Calculated properties

Compound & Space group & Theory & Result \\
\hline
low-temperature argyrodite Li6AsS5I & - & r2SCAN & Bader partial charge averaged over Li sites 0.89 e; Bader partial charge averaged over As sites 1.23 e; Bader partial charge averaged over S sites -1.14 e; Bader partial charge averaged over I sites -0.89 e \\
Pt2CuGa3 & No. 167 & r2SCAN & Bader partial charge averaged over Pt sites -1.00 e; Bader partial charge averaged over Cu sites -0.03 e; Bader partial charge averaged over Ga sites 0.68 e \\
Co2RuZnN & No. 123 & r2SCAN & Bader partial charge averaged over Co sites 0.43 e; Bader partial charge averaged over Ru sites 0.11 e; Bader partial charge averaged over Zn sites 0.32 e; Bader partial charge averaged over N sites -1.30 e \\
Cu8Zn2Al & Immm & r2SCAN & Bader partial charge averaged over Cu sites -0.28 e; Bader partial charge averaged over Zn sites 0.25 e; Bader partial charge averaged over Al sites 1.72 e \\
AcBiOSe2 & No. 129 & r2SCAN+rVV10 & Bader partial charge averaged over Bi sites 1.13 e; Bader partial charge averaged over Ac sites 2.18 e; Bader partial charge averaged over O sites -1.43 e; Bader partial charge averaged over Se sites -0.94 e \\
NbP2Se6 & P1 & r2SCAN+rVV10 & Bader partial charge averaged over Nb sites 1.65 e; Bader partial charge averaged over P sites 0.40 e; Bader partial charge averaged over Se sites -0.41 e \\
HfZrCN & No. 160 & r2SCAN & Bader partial charge averaged over Hf sites 2.10 e; Bader partial charge averaged over Zr sites 2.01 e; Bader partial charge averaged over C sites -2.18 e; Bader partial charge averaged over N sites -1.92 e \\
TiCuZnSn & No. 47 & r2SCAN & Bader partial charge averaged over Ti sites 1.22 e; Bader partial charge averaged over Cu sites -0.47 e; Bader partial charge averaged over Zn sites -0.25 e; Bader partial charge averaged over Sn sites -0.50 e \\
KLaPdO3 & No. 12 & r2SCAN & Bader partial charge averaged over K sites 0.82 e; Bader partial charge averaged over La sites 2.09 e; Bader partial charge averaged over Pd sites 0.75 e; Bader partial charge averaged over O sites -1.22 e \\
Sr4Ca4Mn7FeO24 & No. 8 & r2SCAN+U & Bader partial charge averaged over Sr sites 1.61 e; Bader partial charge averaged over Ca sites 1.62 e; Bader partial charge averaged over Mn sites 2.02 e; Bader partial charge averaged over Fe sites 1.97 e; Bader partial charge averaged over O sites -1.21 e \\
C3H5N5O & No. 14 & r2SCAN+rVV10 & Bader partial charge averaged over C sites 1.84 e; Bader partial charge averaged over H sites 0.51 e; Bader partial charge averaged over O sites -1.28 e; Bader partial charge averaged over N sites -1.36 e \\
LaPdGa2Ge & Imm2 & r2SCAN & Bader partial charge averaged over La sites 1.49 e; Bader partial charge averaged over Pd sites -0.77 e; Bader partial charge averaged over Ga sites -0.05 e; Bader partial charge averaged over Ge sites -0.62 e \\
LiCd4F10 & No. 12 & r2SCAN & Bader partial charge averaged over Li sites 0.93 e; Bader partial charge averaged over Cd sites 1.54 e; Bader partial charge averaged over F sites -0.71 e \\
Sr2MgZn2Sn2(PO4)4 & P1 & r2SCAN & Bader partial charge averaged over Sr sites 1.70 e; Bader partial charge averaged over Mg sites 1.77 e; Bader partial charge averaged over Zn sites 0.77 e; Bader partial charge averaged over Sn sites 1.42 e; Bader partial charge averaged over P sites 3.87 e; Bader partial charge averaged over O sites -1.56 e \\
Cs3CaHg2Br9 & No. 164 & r2SCAN+rVV10 & Bader partial charge averaged over Cs sites 0.87 e; Bader partial charge averaged over Ca sites 1.54 e; Bader partial charge averaged over Hg sites 0.79 e; Bader partial charge averaged over Br sites -0.64 e \\
SrRhPtAl5 & No. 44 & r2SCAN & Bader partial charge averaged over Sr sites 1.37 e; Bader partial charge averaged over Rh sites -4.05 e; Bader partial charge averaged over Pt sites -4.17 e; Bader partial charge averaged over Al sites 1.37 e \\
Ca2IrZn7 & No. 115 & r2SCAN & Bader partial charge averaged over Ca sites 1.40 e; Bader partial charge averaged over Ir sites -1.15 e; Bader partial charge averaged over Zn sites -0.24 e \\
Hf5MnCo4 & P4/mmm & r2SCAN & Bader partial charge averaged over Hf sites 1.32 e; Bader partial charge averaged over Mn sites -1.23 e; Bader partial charge averaged over Co sites -1.35 e \\
Ba4Zn6F19 & No. 197 & r2SCAN & Bader partial charge averaged over Ba sites 1.74 e; Bader partial charge averaged over Zn sites 1.44 e; Bader partial charge averaged over F sites -0.82 e \\
Cu3NiCr8S16 & No. 160 & r2SCAN & Bader partial charge averaged over Cu sites 0.64 e; Bader partial charge averaged over Ni sites 0.76 e; Bader partial charge averaged over Cr sites 1.39 e; Bader partial charge averaged over S sites -0.86 e \\
CaRuO4 & No. 60 & r2SCAN & Bader partial charge averaged over Ca sites 1.65 e; Bader partial charge averaged over Ru sites 2.22 e; Bader partial charge averaged over O sites -0.97 e \\
Ag4IBr3 & No. 121 & r2SCAN+rVV10 & Bader partial charge averaged over Ag sites 0.45 e; Bader partial charge averaged over I sites -0.31 e; Bader partial charge averaged over Br sites -0.49 e \\
La2RuIrB2N2 & No. 115 & r2SCAN & Bader partial charge averaged over La sites 1.78 e; Bader partial charge averaged over Ru sites -0.26 e; Bader partial charge averaged over Ir sites -0.79 e; Bader partial charge averaged over B sites 0.74 e; Bader partial charge averaged over N sites -2.00 e \\
V2Pt9Au & P4/mmm & r2SCAN & Bader partial charge averaged over V sites 1.44 e; Bader partial charge averaged over Pt sites -0.32 e; Bader partial charge averaged over Au sites -0.01 e \\